- orthorhombic tridymite (SiO2) (C2221), +3% uniaxial strain along [010]: revPBE+D3(BJ) mean electron mass 0.86 m_e; vs measured: SiO2 (amorphous): electron mass 0.5 m_e (film, tunnelling effective mass, thermally grown thin oxide, Fowler-Nordheim tunnelling)
- Al4TiC4 (P-3m1), under uniaxial strain of +1% in the [1-100] direction: DFT-PBE density of states within about 0.4 eV of the Fermi level 0.146 states/eV per atom, energy relative to the unstrained cell 0.888 meV/atom, uniaxial stress, positive in tension 2.710 GPa
- B2NAs (P-4m2): DFT-HSE06 computed band gap 0.93 eV
- YInGa2O6 (P-3m1): LAK hole mass (harmonic mean over directions) 2.071 m_e
- NaSn3 (Pm-3m), under uniaxial strain of -2.4% in the [001] direction: DFT (LDA) (remark: doubtful) mean Fermi velocity 7.444 10⁵ m/s, energy relative to the unstrained cell 1.642 meV/atom
- WHfS4 (P3m1): rev-vdW-DF2 energy of formation -1.12 eV/atom
- Hf3Si3N8 (P-6): PET-OMat-S (machine-learned potential) shear modulus (Hill average) 42.58 GPa, Young's modulus (Hill average) 116.9 GPa, elastic constant C11 206.9 GPa, elastic constant C12 145.9 GPa, elastic constant C13 89.96 GPa, elastic constant C33 310.5 GPa
- Ag2VO3F (C2/c): DFT-r2SCAN largest spin moment on one atom 0.000 μB